The reaction Ru(dmbd)(CO)3 → Ru(dmbd)(CO)2* + CO* (Ru(dmbd)(CO)3 = tricarbonyl(2,3-dimethylbutadiene)ruthenium) at a full inhibitor layer of aniline (bound by aniline → C6H6N* + ½ H2; 1.9 per nm²) on clean Ru(0001) (A = 1.57 nm² per cell) was studied in r²SCAN+rVV10 (remark: not checked against measurements; the top may be a constrained point on the way into the layer), where its transition-state energy (relative to the separated reactants) equals -0.55 eV.
Within optB88-vdW//r²SCAN+rVV10, the reaction Ru(tmm)(CO)3 → Ru(tmm)(CO)2* + CO (Ru(tmm)(CO)3 = tricarbonyl(trimethylenemethane)ruthenium) at a full inhibitor layer of benzotriazole (bound by benzotriazole + OH* → C6H4N3* + H2O; 2.1 per nm²) on amorphous SiO2 with 4.1 OH per nm² (1.45 nm² cell) (remark: not checked against measurements; an unconfirmed saddle; one patch of a glass that a learned potential made; the slab has a lower form) is found to have a transition-state energy (relative to the separated reactants) of 1.21 eV, an activation barrier (from the adsorbed state) of 2.27 eV and a shift of the transition-state energy by the inhibitor (inhibited less uninhibited surface, each at its best site) of 0.51 eV.
Within r²SCAN on r²SCAN+rVV10 geometries, the reaction Si-O + NH3 → Si-NH2 + H-O of one molecule with one Si-O bond in MgSiO3 glass (for one 1.62 Å bond taken as typical, with O (coordinated to 1 Si and 3 Mg, at 80°, 128° and 139° to the bond) displaced from the attacked Si (4-fold coordinated by O)) (remark: barely checked against measurements; a learned potential made the glass; other bonds change too; probably about 0.2 eV too low, to judge by coupled cluster on molecules; the search is unsure in glasses with a metal; the highest of 3 saddles; counted from a lower form of the glass) is found to have a transition-state energy (relative to the free gas and the empty glass) of 2.84 eV.
The reaction Mo(PhEt)2 → C16H19Mo* + H* (by C-H scission; Mo(PhEt)2 = bis(ethylbenzene)molybdenum) on clean Mo(110) (A = 1.12 nm² per cell) was studied in r²SCAN+rVV10 (remark: this method missed its lab check on barriers; a lower path may exist; a structure isn't fully relaxed; crowded by its periodic images), where its transition-state energy (relative to the separated reactants) equals -3.53 eV.
The reaction Hf(NMe2)4 → C8H23HfN4* + H* (by C-H scission; Hf(NMe2)4 = tetrakis(dimethylamido)hafnium) at a full inhibitor layer of trimethoxy(propyl)silane (bound by Si(nPr)(OMe)3 → SiC5H13O2* + CH3O*; 1.3 per nm²) on clean C54-TiSi2(001) (A = 1.57 nm² per cell) was studied in rev-vdW-DF2//r²SCAN+rVV10 (remark: not checked against measurements; an unconfirmed saddle; the slab has a lower form), where its transition-state energy (relative to the separated reactants) equals 0.27 eV, its activation barrier (from the adsorbed state) equals 0.95 eV and its shift of the transition-state energy by the inhibitor (inhibited less uninhibited surface, each at its best site) equals 2.53 eV.
Within optB88-vdW//r²SCAN+rVV10, the reaction SiHCl3 → SiHCl2* + Cl* on amorphous Al2O3 with 7.2 OH per nm² (1.11 nm² cell) (remark: r2SCAN+rVV10 missed its lab check on barriers; one patch of a glass that a learned potential made; other bonds change too; the slab has a lower form) is found to have a transition-state energy (relative to the separated reactants) of -0.76 eV.
The reaction Ru(EtCp)2 → C14H17Ru* + H* (by C-H scission; Ru(EtCp)2 = bis(ethylcyclopentadienyl)ruthenium) at a full inhibitor layer of butylphosphonic acid (bound by BuPO3H2 → PC4H10O3* + ½ H2; 5.4 per nm²) on clean Cu(111) (A = 1.48 nm² per cell) was studied in rev-vdW-DF2//r²SCAN+rVV10 (remark: not checked against measurements; a surface atom is drawn up, over an unknown barrier; from a constrained structure, not a true saddle), where its transition-state energy (relative to the separated reactants) equals 2.88 eV, its activation barrier (from the adsorbed state) equals 3.41 eV and its shift of the transition-state energy by the inhibitor (inhibited less uninhibited surface, each at its best site) equals 2.54 eV.
Within r²SCAN+rVV10, the reaction B-C + H2 → B-H + H-C of one molecule with one B-C bond in H-containing amorphous SiBCN (8 at.% H, simulated as Si28B24N54C8H10) (lowest located in a site search for this bond type) (remark: barely checked against measurements; the glass is a bond-switching model; this glass's gap and easiest reactions may be those of defects; probably about 0.2 eV too low, to judge by coupled cluster on molecules) is found to have a transition-state energy (relative to the free gas and the empty glass) of 0.45 eV.
The reaction HfCp(NMe2)3 → C11H22HfN3* + H* (by C-H scission; HfCp(NMe2)3 = (cyclopentadienyl)tris(dimethylamido)hafnium) at a full inhibitor layer of octylphosphonic acid (bound by OctPO3H2 → PC8H18O3* + ½ H2; 5.4 per nm²) on bare W(110) (1.48 nm² cell) was studied in optB88-vdW//r²SCAN+rVV10 (remark: not checked against measurements; a surface atom is drawn up, over an unknown barrier; from a constrained structure, not a true saddle), where its transition-state energy (relative to the separated reactants) equals 10.37 eV, its activation barrier (from the adsorbed state) equals 11.19 eV and its shift of the transition-state energy by the inhibitor (inhibited less uninhibited surface, each at its best site) equals 12.89 eV.
The reaction O-H* + HfCp(NMe2)3 → O-Hf(C5H5)(NMe2)2* + HNMe2 (HfCp(NMe2)3 = (cyclopentadienyl)tris(dimethylamido)hafnium) at a full inhibitor layer of aniline (bound by aniline + OH* → C6H6N* + H2O; 4.2 per nm²), less one molecule per cell, on a-HfO2 slab with 6.7 surface OH per nm² (A = 1.19 nm² per cell) was studied in optB88-vdW//r²SCAN+rVV10 (remark: not checked against measurements; a surface atom is drawn up, over an unknown barrier; an unconfirmed saddle; one patch of a glass that a learned potential made), where its transition-state energy (relative to the separated reactants) equals 0.23 eV, its activation barrier (from the adsorbed state) equals 1.29 eV and its shift of the transition-state energy by the inhibitor (inhibited less uninhibited surface, each at its best site) equals 1.96 eV.
The reaction [C4H7O]* + Mo(cht)(CO)3 → [C4H7O]Mo(cht)(CO)2* + CO (Mo(cht)(CO)3 = tricarbonyl(cycloheptatriene)molybdenum) at a full inhibitor layer of butanal (bound by butanal → C4H7O* + ½ H2; 5.6 per nm²) on bare TiN(100) slab (A = 1.78 nm² per cell) was studied in optB88-vdW//r²SCAN+rVV10 (remark: not checked against measurements; a spectator ligand has slipped on or left its metal), where its transition-state energy (relative to the separated reactants) equals 2.29 eV, its reaction energy (from the separated reactants to the adsorbed products) equals 1.85 eV and its reaction energy (from the separated reactants to the separated products) equals 1.92 eV.
Within rev-vdW-DF2//r²SCAN+rVV10, the reaction N-H* + Mo(MeCp)(CO)2(NO) → N-Mo(CO)2(NO)* + MeCpH (Mo(MeCp)(CO)2(NO) = dicarbonyl(methylcyclopentadienyl)(nitrosyl)molybdenum) at a full inhibitor layer of acetic acid (bound by AcOH + NH2* → C2H3O2* + NH3; 4.3 per nm²) on amorphous Si3N4, surface groups: 4.3 NH2/nm² + 4.3 NH/nm² (A = 1.16 nm² per cell) (remark: not checked against measurements; its edge-sharing tetrahedra may be unusually reactive; one patch of a glass that a learned potential made; the slab has a lower form) is found to have a transition-state energy (relative to the separated reactants) of 2.05 eV, an activation barrier (from the adsorbed state) of 2.80 eV, a shift of the transition-state energy by the inhibitor (inhibited less uninhibited surface, each at its best site) of 1.33 eV, a reaction energy (from the separated reactants to the adsorbed products) of 0.62 eV and a reaction energy (from the separated reactants to the separated products) of 1.38 eV.
Within r²SCAN+rVV10, the reaction O-[C5H13O2Si]* + Hf(NMe2)4 → O-Hf(NMe2)3* + [C5H13O2Si]NMe2* (Hf(NMe2)4 = tetrakis(dimethylamido)hafnium) at a full inhibitor layer of trimethoxy(propyl)silane (bound by Si(nPr)(OMe)3 + H* → SiC5H13O2* + CH4O; 2.3 per nm²), less one molecule per cell, on hydroxylated ZrO2(-111) in the monoclinic phase, with 4.5 bridging OH/nm² (A = 1.33 nm² per cell) (remark: not checked against measurements; from a constrained structure, not a true saddle; the true top may be higher) is found to have a transition-state energy (relative to the separated reactants) of 0.37 eV and an activation barrier (from the adsorbed state) of 2.74 eV.
The reaction O-H* + Ti(NMe2)4 → O-Ti(NMe2)3* + HNMe2 (Ti(NMe2)4 = tetrakis(dimethylamido)titanium) at a full inhibitor layer of butanethiol (bound by BuSH + OH* → C4H9S* + H2O; 2.7 per nm²) on a-TiO2 slab with 4.1 surface OH per nm² (A = 1.46 nm² per cell) was studied in r²SCAN+rVV10 (remark: not checked against measurements; a lower path may exist; a surface atom is drawn up, over an unknown barrier; from a constrained structure, not a true saddle; one patch of a glass that a learned potential made; the top may be a constrained point on the way into the layer), where its transition-state energy (relative to the separated reactants) equals -0.51 eV.
The reaction Si-CH3 + HF → Si-F + CH4 of one molecule with one Si-CH3 bond in organosilicate glass (SiCOH) with CH3/Si = 2/3 (Si27C18O45H54 model) (attack on Si bonded to 3 O and 1 C, cleaving one 1.83 Å bond to C that carries 3 H and 1 Si, at 109°, 110° and 113° to that bond, site chosen for low TS energy) was studied in r²SCAN on r²SCAN+rVV10 geometries (remark: barely checked against measurements; the glass is a bond-switching model; probably about 0.2 eV too low, to judge by coupled cluster on molecules), where its transition-state energy (relative to the free gas and the empty glass) equals 1.46 eV and its activation barrier (from the molecule's lowest state beside the bond) equals 1.75 eV.
Within ωB97M-V//r²SCAN+rVV10, the reaction Ru(tmm)(CO)3 → Ru(tmm)(CO)2* + CO (Ru(tmm)(CO)3 = tricarbonyl(trimethylenemethane)ruthenium) at a full inhibitor layer of butanethiol (bound by BuSH + OH* → C4H9S* + H2O; 3.1 per nm²), less one molecule per cell, on a-Ta2O5 slab with 4.7 surface OH per nm² (A = 1.27 nm² per cell) (remark: not checked against measurements; an unconfirmed saddle; one patch of a glass that a learned potential made; the slab has a lower form) is found to have a transition-state energy (relative to the separated reactants) of 1.20 eV, an activation barrier (from the adsorbed state) of 2.25 eV and a shift of the transition-state energy by the inhibitor (inhibited less uninhibited surface, each at its best site) of 0.56 eV.
The reaction Ga(CH3)3(g) + H* → Ga(CH3)2* + CH4(g) (exchange with a surface group; the molecule's C atom bonds to the surface group's H atom, and the rest of the molecule stays on the surface) at a surface N adatom on H-covered 2×2 GaN(0001) with adsorbed N adatoms (A = 1.05 nm² per surface cell) was studied in rev-vdW-DF2//r²SCAN+rVV10 (remark: not checked against measurements; a lower path may exist), where its transition-state energy (relative to the separated reactants) equals 0.63 eV and its reverse barrier (from the adsorbed products) equals 1.69 eV.
Within r²SCAN+rVV10, the reaction Si-H + HF → Si-F + H2 of one molecule with one Si-H bond in amorphous SiCN:H with a hydrogen content of 39 at.% (simulation cell Si36N22C28H54) (one representative 1.49 Å bond, attacked Si coordinated by 1 H and 3 C, leaving H by 1 Si) (remark: barely checked against measurements; the glass is a bond-switching model; probably about 0.2 eV too low, to judge by coupled cluster on molecules) is found to have a transition-state energy (relative to the free gas and the empty glass) of 1.15 eV and an activation barrier (from the molecule's lowest state beside the bond) of 1.58 eV.
Within r²SCAN+rVV10, the reaction [C5H7O2]* + Ru(tmm)(CO)3 → [C5H7O2]Ru(tmm)(CO)2* + CO (Ru(tmm)(CO)3 = tricarbonyl(trimethylenemethane)ruthenium) at a full inhibitor layer of acetylacetone (enol) (bound by Hacac + OH* → C5H7O2* + H2O; 2.8 per nm²) on wurtzite CoO(0001) with 5.7 bridging OH per nm² (a model of native cobalt oxide) (A = 1.40 nm² per cell) (remark: not checked against measurements; from a constrained structure, not a true saddle; other bonds change too) is found to have a transition-state energy (relative to the separated reactants) of 4.00 eV and an activation barrier (from the adsorbed state) of 4.60 eV.